Calculations on Cu at the Si position (Cu<sub>Si</sub>) in 3C-SiC (F-43m, cubic) (μ<sub>tot</sub>(q = +1) = 2 μB, μ<sub>tot</sub>(q = 0) = 3 μB) with DFT-HSE06 (remark: the spin is unsure) yield a generalised configuration coordinate offset ΔQ between the +1 and 0 charge states of 0.60 amu^½ Å and a maximum ionic displacement between the +1 and 0 charge states of 0.04 Å.

With HISS, we obtain for Sb at the Ga position (Sb<sub>Ga</sub>) in CuAu-I ordered In<sub>0.5</sub>Ga<sub>0.5</sub>As (μ<sub>tot</sub>(q = +2) = 0 μB, μ<sub>tot</sub>(q = +1) = 1 μB) a generalised configuration coordinate offset ΔQ between the +2 and +1 charge states of 2.65 amu^½ Å and a maximum ionic displacement between the +2 and +1 charge states of 0.14 Å.

Calculations on a Sn–Zn defect pair (Sn<sub>In</sub>–Zn<sub>Ga</sub>) in InGaZnO<sub>4</sub> (P2/m, monoclinic) (cations ordered, In site, first shell of 6 O with mean distance 2.19 Å, m<sub>tot</sub> = 1 μB at q = +1 and 0 μB at q = 0) with DD-r²SCAN yield a generalised configuration coordinate offset ΔQ between the +1 and 0 charge states of 2.96 amu^½ Å and a maximum ionic displacement between the +1 and 0 charge states of 0.17 Å.

Calculations on substitutional Y (Y<sub>C</sub>) in cubic diamond (C) (μ<sub>tot</sub>(q = +2) = 1 μB, μ<sub>tot</sub>(q = +1) = 0 μB) with HISS (remark: may be a broken-symmetry spin state; the spin is unsure) yield a generalised configuration coordinate offset ΔQ between the +2 and +1 charge states of 2.40 amu^½ Å and a maximum ionic displacement between the +2 and +1 charge states of 0.23 Å.